Calculated properties

crystal; case; functional; remark; result
clean iridium (111) surface; "reaction HfCl4 → HfCl3* + Cl* at a full inhibitor layer of (dimethylamino)trimethylsilane (bound by SiMe3(NMe2) → SiC5H14N* + ½ H2; 1.9 per nm²), less one molecule per cell,, slab cell with a surface area of 1.59 nm²"; r2SCAN+rVV10; -; "net Bader charge of the reacting Ir atom at the TS 0.13 e; net Bader charge of the reacting Hf atom at the TS 2.25 e; net Bader charge of the reacting Cl atom at the TS -0.51 e"
AlN(0001) with three NH2 and one NH3 per four surface Al atoms; reaction N-H* + MoOCl4 → N-MoOCl3* + HCl, slab cell with a surface area of 1.00 nm²; optB88-vdW//r2SCAN+rVV10; "not checked against measurements; the polar slab has an unscreened field"; overall energy change from isolated reactants to isolated products (with annealing of the surface) -0.95 eV
disordered RuO2 layer on Ru(0001), with 3.8 OH per nm² (a model of ruthenium's native oxide); reaction AlMe2(OiPr) → AlMe(OiPr)* + Me* (AlMe2(OiPr) = isopropoxodimethylaluminium), 1.57 nm² cell; optB88-vdW//r2SCAN+rVV10; "not checked against measurements; a structure isn't fully relaxed; its electronic state is in doubt; one patch of a glass that a learned potential made; the reference surface relaxed to a lower form"; ΔE, separated reactants → adsorbed products -3.34 eV
clean tungsten (110) surface; "reaction WOCl4 → WOCl4* (between the inhibitors) at a full inhibitor layer of butanethiol (bound by BuSH → C4H9S* + ½ H2; 6.1 per nm²), less one molecule per cell,, slab cell with a surface area of 1.48 nm²"; rev-vdW-DF2//r2SCAN+rVV10; "not checked against measurements; a lower path may exist; its electronic state is in doubt; the adsorbed precursor is ionized, so this holds only at about one per cell; the inhibitors move aside, over an unknown barrier; the reference layer relaxed to a lower form; the top may be a constrained point on the way into the layer"; transition-state energy relative to the adsorbed state 0.17 eV
W native oxide, modeled as a-WO3 with 4.1 OH/nm²; "MoCl5 adsorbed on a full inhibitor layer of trimethoxy(propyl)silane (bound by Si(nPr)(OMe)3 + H* → SiC5H13O2* + CH4O; 2.0 per nm²), less one molecule per cell,, slab cell with a surface area of 1.46 nm²"; transition-state theory on HSE06-D3(BJ)//r2SCAN+rVV10; "not checked against measurements; one patch of a glass that a learned potential made; with estimated vibrations"; "Arrhenius activation energy of molecular desorption at 400 °C 0.97 eV; 250 °C rate constant for desorption as the intact molecule, as log10(k/s⁻¹) 7.9; 400 °C rate constant for desorption as the intact molecule, as log10(k/s⁻¹) 10.0; 550 °C rate constant for desorption as the intact molecule, as log10(k/s⁻¹) 11.3"
bare (100) face of TiN; "Mo(CO)6 adsorbed on a full inhibitor layer of methanesulfonic acid (bound by MeSO3H → CH3SO3* + ½ H2; 5.6 per nm²), less one molecule per cell,, slab cell with a surface area of 1.78 nm²"; transition-state theory on rev-vdW-DF2//r2SCAN+rVV10; "not checked against measurements; with estimated vibrations"; "Arrhenius activation energy of molecular desorption at 250 °C 0.56 eV; 150 °C rate constant for desorption as the intact molecule, as log10(k/s⁻¹) 9.8; 250 °C rate constant for desorption as the intact molecule, as log10(k/s⁻¹) 11.1; 350 °C rate constant for desorption as the intact molecule, as log10(k/s⁻¹) 11.9"
amorphous HfO2 with 6.7×10¹⁴ OH/cm²; reaction acetone → acetone* (bound by its C and its O), slab cell with a surface area of 1.19 nm²; ωB97M-V//r2SCAN+rVV10; "r2SCAN+rVV10 missed its lab check on barriers; one patch of a glass that a learned potential made"; "transition-state energy relative to the adsorbed state 0.52 eV; TS energy relative to separated reactants -0.59 eV"
clean copper (111) surface; "HfCl4 adsorbed on a full inhibitor layer of butylsilane (bound by SiH3(nBu) → SiC4H11* + ½ H2; 6.1 per nm²), surface cell area 1.48 nm², p = 10 Pa"; transition-state theory on optB88-vdW//r2SCAN+rVV10; "not checked against measurements; with estimated vibrations"; log10 θ_eq of the intact molecule at 250 °C, neglecting reactions -9.1
amorphous Al2O3 with 7.2 OH per nm²; "diethylzinc adsorbed on a full inhibitor layer of (dimethylamino)trimethylsilane (bound by SiMe3(NMe2) + H* → SiC3H9* + C2H7N; 2.7 per nm²), less one molecule per cell,, 1.11 nm² cell"; HSE06-D3(BJ)//r2SCAN+rVV10; "not checked against measurements; one patch of a glass that a learned potential made; the slab has a lower form"; molecular E_ads, negative for exothermic adsorption -1.25 eV
amorphous InGaZnO4 with 6.9×10¹⁴ OH/cm²; reaction O-H* + HfCp(NMe2)3 → O-Hf(NMe2)3* + CpH (HfCp(NMe2)3 = (cyclopentadienyl)tris(dimethylamido)hafnium), slab cell with a surface area of 1.16 nm²; optB88-vdW//r2SCAN+rVV10; "r2SCAN+rVV10 missed its lab check on barriers; a higher saddle may lie on the way; crowded by its periodic images; one patch of a glass that a learned potential made; the slab has a lower form"; "transition-state energy relative to the adsorbed state 0.79 eV; TS energy relative to separated reactants -1.78 eV"
Ge(100)-2×1:H, with a single H on every dimer atom; reaction Ge-H* + MoF6 → Ge-MoF5* + HF, slab cell with a surface area of 1.28 nm²; rev-vdW-DF2//r2SCAN+rVV10; not checked against measurements; reaction energy from the separated reactants to the separated products 0.11 eV
methylated a-SiO2 representing SiOCH, with surface densities of 2.8 nm⁻² for Si-CH3 and 1.4 nm⁻² for OH; "reaction [C7H17NO2Si]H* + Ru(EtCp)2 → [C7H17NO2Si]Ru(EtCp)* + EtCpH (Ru(EtCp)2 = bis(ethylcyclopentadienyl)ruthenium) at a full inhibitor layer of (3-aminopropyl)triethoxysilane (bound by APTES + H* → SiC7H18NO2* + C2H6O; 0.7 per nm²), slab cell with a surface area of 1.45 nm²"; r2SCAN+rVV10; "an unconfirmed saddle; one patch of a glass that a learned potential made; the slab may have a lower form"; "reacting H–C bond distance at the saddle point 1.26 Å; reacting Ru–N bond distance at the saddle point 2.09 Å; reacting N–H bond distance at the saddle point 1.46 Å; transition-state Ru···C separation, minimum of 5 reacting pairs 2.14 Å; reacting Ru-C distance at the transition state, longest of 5 2.95 Å"
amorphous TiO2 with 4.1 OH per nm², carrying the product of O-H* + Ru(chd)(CO)3 → O-Ru(CO)3(chd·H)*; reaction Ru(CO)3(chd·H)* + H2 → RuH(CO)3* + chd·H2, surface cell area 1.46 nm², p = 10 Pa; transition-state theory on r2SCAN+rVV10; "not checked against measurements; one patch of a glass that a learned potential made"; "log10 of the net rate per site in s⁻¹ at 150 °C, ignoring competing reactions -8.5; log10 of the net rate per site in s⁻¹ at 250 °C, ignoring competing reactions -6.2; log10 of the net rate per site in s⁻¹ at 350 °C, ignoring competing reactions -4.7; log10 of the net rate per site in s⁻¹ at 450 °C, ignoring competing reactions -3.6"
bare Mo(110); "reaction [O]* + MoO2Cl2 → Cl* + [O]MoO2Cl* at a full inhibitor layer of acetic acid (bound by AcOH → C2H3O* + O* + ½ H2; 3.9 per nm²), 1.54 nm² cell"; optB88-vdW//r2SCAN+rVV10; "not checked against measurements; what leaves is a radical"; reaction energy from the separated reactants to the separated products 3.64 eV
w-CoO(0001) with a bridging OH density of 5.7 × 10¹⁴ cm⁻² (Co native oxide model); "HfCl4 adsorbed on a full inhibitor layer of (dimethylamino)trimethylsilane (bound by SiMe3(NMe2) + H* → SiC3H9* + C2H7N; 2.8 per nm²), slab cell with a surface area of 1.40 nm²"; HSE06-D3(BJ)//r2SCAN+rVV10; not checked against measurements; molecular E_ads, negative for exothermic adsorption -0.44 eV
GaN(0001), with OH on three in four of the top Ga atoms and H2O on the rest; reaction Ru(tmm)(CO)3 → Ru(tmm)(CO)2* + CO (Ru(tmm)(CO)3 = tricarbonyl(trimethylenemethane)ruthenium), 1.05 nm² cell; ωB97M-V//r2SCAN+rVV10; "r2SCAN+rVV10 missed its lab check on barriers; the polar slab has an unscreened field; the slab has a lower form"; "transition-state energy relative to the adsorbed state 1.58 eV; TS energy relative to separated reactants 1.05 eV"